compound & symmetry & case & theory & remark & result \\
\hline
NbRh & P21/m, No. 11 & - & DFT-LDA & doubtful: it includes the strain energy of another functional's geometry & formation energy -0.4 eV atom⁻¹ \\
RbLiRhF6 & P312, No. 149 & - & r2SCAN meta-GGA & doubtful & average electron effective mass 7.31 m₀ \\
GaAl2B2As5 & R3m, No. 160 & - & rev-vdW-DF2 & doubtful: the gap is so narrow that the bands may be inverted & directional harmonic mean hole mass ⟨1/m_h*⟩⁻¹ 0.199 m₀ \\
Hf3Co & Cmcm & - & DFT (PBEsol) & - & volume per atom 18 Å3/atom \\
Ba2AgO3 & Immm, No. 71 & - & HSE06 hybrid DFT & - & density of states N(E) averaged over approximately E_F ± 0.4 eV 0.086 states/eV per atom; shear modulus (VRH average) 39.26 GPa; aggregate Young's modulus Y (VRH) 101.9 GPa; ν_VRH 0.298 \\
Zn3Al2Sn3N8 & P-4 & neutral Al vacancy (site 2 of 2), 32-atom cell, from the pure elements & PET-OMat-S+D3(BJ) (machine-learned potential) & doubtful: the cell, or its vacuum, may be too small for this result & formation energy 8.2 eV \\
Fr3HF2 & P-3m1 & - & r2SCAN meta-GGA & - & volume per atom 31 Å3/atom \\
CaAs2 & Pnma, No. 62 & (0 0 1)-oriented surface, t_film = 20.7 Å & HISS & - & calculated band gap E_g 0.0 eV \\